Simulation summary

Crystal; Symmetry; System; Method; Result
tetragonal SbSc4SeTe2; I4/mmm, #139; -; vdW-DF; density of states within about 0.2 eV of the Fermi level 0.675 states/eV per atom
orthorhombic BeCu2PbSe4; Aem2, #39; -; PBEsol+D3(BJ); density of states within about 0.4 eV of the Fermi level 0.391 states/eV per atom
trigonal HgS4Zn3; P3m1, #156; -1% biaxial strain parallel to (0001); DFT-r2SCAN; mean electron effective mass 0.17 electron masses
tetragonal BiCa4ClS2; I4/mmm, #139; -; DFT-HSE06; "density 3.647 g/cm³; mean distance to the nearest neighbour 2.975 Å; lattice constant a 5.979 Å; lattice constant c 11.95 Å; mean distance from the Bi site to its 6 nearest neighbours 2.999 Å"